BEEF-vdW predicts that tetragonal Ti$_4$FeCo$_3$ in I4/mmm (ordered, space group I4/mmm, 42% unlike pairs) has a net magnetization of 0.32 μB per atom.
r2SCAN predicts that rhombohedral Sb$_6$MoO$_{12}$ in R$\bar{3}$ has a ΔE$_f$ of -1.51 eV atom⁻¹.
HSE06 gives tetragonal BaLaTi$_2$C$_5$ in P4/mmm an electronic density of states near the Fermi level (within about 0.2 eV) of 0.292 states/eV per atom.
HISS gives tetragonal Sr$_2$ZrPt$_3$Sb$_4$ in P$\bar{4}$m2 an electronic density of states near the Fermi level (within about 0.2 eV) of 0.342 states/eV per atom.
r²SCAN+D3(BJ) predicts that monoclinic ruthenium tetroxide (RuO$_4$) in C2/c (-3% (100) biaxial strain, out-of-plane dimension fixed) has an avg. NN distance r$_{NN}$ of 1.688 Å, a shortest Ru nearest-neighbour distance of 1.687 Å and a maximum distance from Ru to its first-shell neighbors of 1.688 Å.
r2SCAN gives Ga4B3P7 in R3 a ΔE$_f$ of -0.36 eV atom⁻¹.
vdW-DF-C09 gives BaSb3 in P21/c (remark: doubtful: the gap is so narrow that the bands may be inverted) an average electron effective mass of 1.51 m0.
r2SCAN predicts that tetragonal LaTiAl$_2$O$_6$ in P4/mmm has a density of 5.560 g cm⁻³, an avg. NN distance r$_{NN}$ of 1.975 Å, a lattice parameter a of 3.709 Å, a lattice constant c of 7.309 Å and an average distance from the Ti site to its 12 nearest neighbors of 2.563 Å.
LDA gives a 2D form of NbSe$_2$Cl$_2$ (uniaxial ΔL/L$_0$ = +2% along the in-plane direction orthogonal to a shortest lattice vector) an average electron effective mass of 1.52 m0.
OFR2 gives InBi2Te4 in Pbam an electronic density of states near the Fermi level (within about 0.4 eV) of 0.351 states/eV per atom.
optB88-vdW gives Zn3CdIr4Rh4Al4 in P-43m (remark: doubtful) an electronic density of states near the Fermi level (within about 0.4 eV) of 0.334 states/eV per atom.
PET-MAD-S 1.6 (machine-learned potential) gives orthorhombic ordered Zr$_{0.5}$Ti$_{0.5}$Si in Pmm2 a V/N of 16.6 A^3/atom.
PET-MAD-S 1.6 (machine-learned potential) gives tetragonal ordered MgS$_{0.5}$Se$_{0.5}$ in P4/mmm a ΔE vs. Pmmn order of 10.96 meV atom⁻¹.
rev-vdW-DF2+SOC gives Mn3CoGa4 in P4/mmm a net magnetization of 0.88 μB per atom.
MACE-MPA-0 (machine-learned potential) gives TaCu5 in P4/mmm a ΔE$_f$ of 0.05 eV atom⁻¹.
N12-SX predicts that ZrSn2Se6 in P-3m1 has a computed VBM–CBM gap of 1.13 eV.
PET-OMat-S (machine-learned potential) gives PrRhNiGeSb in P4/nmm a C$_{44}$ of 65.33 GPa, a Poisson's ratio (Hill) of 0.289, a longitudinal wave velocity of the polycrystalline aggregate of 4.649 km/s, a transverse acoustic velocity v$_T$ in polycrystalline form of 2.531 km/s and a θ$_D$ from the mean sound velocity of 314.7 K.
r2SCAN gives orthorhombic Al$_3$Sb$_2$As in Cmcm (uniaxial strain ∥ [001]: -2.4%) an electronic density of states near the Fermi level (within about 0.4 eV) of 0.262 states/eV per atom, a strain energy E$_s$ of 3.876 meV atom⁻¹ and an applied uniaxial stress (σ > 0 for tension) of -2.362 GPa.
HSE06+D3(BJ) predicts that trigonal Pt$_4$SSe$_6$Te in P3m1 (remark: doubtful: it relaxed to a cell whose proportions differ from the given one's by over 8%) has a computed VBM–CBM gap of 0.00 eV.
PBEsol gives tetragonal Cd$_2$HgS$_2$Te in I$\bar{4}$m2 a V/N of 28.0 A^3/atom.
PET-OMat-S (machine-learned potential) gives CaTlInPbI6 in R3 a V/N of 46.4 A^3/atom.
PBEsol predicts that rhombohedral Hf$_2$Ti$_2$NbN$_5$ in R$\bar{3}$m has a C$_{33}$ of 464.7 GPa, a C$_{44}$ of 215.8 GPa, a Poisson's ratio (Hill) of 0.254, a longitudinal wave velocity of the polycrystalline aggregate of 7.250 km/s, a transverse acoustic velocity v$_T$ in polycrystalline form of 4.165 km/s and a θ$_D$ from the mean sound velocity of 630.5 K.
WC predicts that GaInAs2 in Pmc21 (remark: doubtful: it includes the strain energy of another functional's geometry) has a ΔE$_f$ of -0.23 eV atom⁻¹.
PBE0-1/3 gives trigonal Cs$_2$LiCoF$_6$ in P$\bar{3}$m1 a V/N of 17.3 A^3/atom.